MACE-MPA-0 (machine-learned potential) predicts that ScNbS4 (space group C2/m) (remark: without LO-TO splitting) has an ω_max(Γ) of 436 cm^-1.
Stillinger-Weber (force field) predicts that HgZn3SeTe3 (space group R3m) (at 1 GPa) (remark: without LO-TO splitting) has an ω_max(Γ) of 307 cm^-1.